Compound, Space group, System, Theory, Remark, Result, expt.
anatase-type SnO2, I41/amd, -, PBEsol, -, lattice parameter a 4.015 Å; cell length c 10.26 Å; mass density 6.051 g/cc; mean nearest-neighbor separation 2.065 Å; distance from oxygen to the closest atom in its first coordination shell 2.065 Å; longest O bond length in the first coordination shell 2.083 Å, "SnO2 (cassiterite, P42/mnm): density 7 g/cm³ (synthetic)"
W5Mo, Cmmm, -1% uniaxial strain along [100], EAM (force field), -, strain-induced change in total energy 1.999 meV atom⁻¹; σ_uniaxial (tensile > 0) -4.039 GPa, -
trigonal Sn2GeSi, "P3m1, trigonal", "+3% uniaxial strain along [0001], other dimensions held", LAK, -, calculated VBM–CBM gap 0.00 eV, -
Ti4SiGe3, Cm, -, r2SCAN+rVV10, -, density of states N(E) averaged over approximately EF ± 0.2 eV 0.718 states/eV per atom, -
monoclinic GeSn5N8, "Pm, monoclinic", -, optB86b-vdW, doubtful: the gap is so narrow that the bands may be crossed or inverted, calculated Eg (direct) 0.112 eV, -
InGaSe2, P4/mmm, -, PBEsol, -, frequency of the lowest Γ-point optical mode (negative values denote imaginary frequencies) 50.77 cm⁻¹, -
half-Heusler YNiBi, -, -, r2SCAN, -, polycrystalline shear modulus in the Voigt-Reuss-Hill approximation 54.64 GPa; isotropic Young's modulus in the Voigt–Reuss–Hill (VRH) scheme 135.7 GPa; stiffness matrix element C11 181.6 GPa; stiffness matrix element C12 40.75 GPa; stiffness matrix element C44 46.07 GPa, -
RuAl2, P-3m1, -, PBE, -, enthalpy of formation -0.29 eV/atom, -